Calculated properties

TiRh4Al5 [P4/mmm] by r²SCAN -> mean net atomic charge of Ti from Bader analysis 0.72 e, mean net atomic charge of Rh from Bader analysis -2.18 e, mean net atomic charge of Al from Bader analysis 1.60 e
RuPd3As2 [Ibam] by r²SCAN -> bulk modulus K 147 GPa
Ca2Pt3Al9 [Cmcm] by r²SCAN -> mean Bader basin volume V_Bader of Ca 13.0 Å^3, mean Bader basin volume V_Bader of Pt 38.6 Å^3, mean Bader basin volume V_Bader of Al 10.6 Å^3
CaTi4S8 [R-3m] by r²SCAN -> magnetisation μ0M 0.021 T, spin polarization P at the Fermi energy -2 %
cesium chlorochromate [Pnma] by r²SCAN -> electron effective mass m* 10.00 mₑ
TaNbV2O6 [R3] by r2SCAN+U -> size of the spin moment per niobium atom with spin-orbit interaction included 0.72 Bohr magnetons, size of the spin moment per vanadium atom with spin-orbit interaction included 2.01 Bohr magnetons
PtIr2Te6 [C2/m] by r2SCAN+rVV10 -> unscreened free-carrier plasma energy ħω_p 2.91 eV, smallest eigenvalue of the unscreened plasma frequency tensor 2.12 eV, energy of the lowest-lying plasmon 19.13 eV, solar absorptance at zero transmittance 50 %, T_lum (film thickness 10 nm) 21 %, bandwidth of hyperbolic dispersion 0.00 eV
KEuHgBi [F-43m] by r2SCAN+rVV10 -> VBM-referenced center of mass of the occupied Hg 5d partial DOS -7.60 eV, Bi 6s electron count per atom (filled states) 1.7, VBM-referenced center of mass of the occupied Bi 6s partial DOS -10.31 eV, Bi 6p electron count per atom (filled states) 4.1, VBM-referenced center of mass of the occupied Bi 6p partial DOS -1.58 eV
Sr2AuGaP [P2_1/m] by r2SCAN+rVV10 -> centre of gravity of the occupied P 3p states with respect to the Fermi energy -2.69 eV
ZnScMo3O8 [Cc] by r2SCAN+U -> DOS effective mass md* of the conduction band 7.0 mₑ, Nc at 300 K 4.6e+20 per cm³, gap to the next-higher conduction band in the same spin channel 0.00 eV, effective mass (holes) 6.5 mₑ, valence-band density-of-states effective mass 11 mₑ, valence band effective density of states Nv at 300 K 8.9e+20 per cm³
Mo3Te4S2 [P3m1] by r2SCAN+rVV10 -> first-neighbor distance r(Mo–S) 2.47 angstrom, first-neighbor distance r(Mo–Te) 2.70 angstrom
ScAsO3 [C2/c] by r²SCAN -> splitting of the top two valence bands 0.00 eV
Pd3AuB [Pm-3m] by r²SCAN -> volume-normalized absorption cross section of a small nanosphere in water (400–700 nm) 21 μm²/μm³, volume-normalized absorption cross section of a small nanosphere in water (700–1350 nm) 3.9 μm²/μm³
Mg2Hf2Pt3 [R-3m] by r²SCAN -> bandwidth of hyperbolic dispersion 0.00 eV, average interband ε₂ between 800 and 2500 nm 32
La2ZnCoO6 [R-3] by r2SCAN+U -> stiffness coefficient c15 15.2 GPa
Sc4MgRu3 [P4/mmm] by r²SCAN -> PDOS(EF) of scandium 3d orbitals per eV per atom of Sc 0.60, PDOS(EF) of ruthenium 4d orbitals per eV per atom of Ru 0.37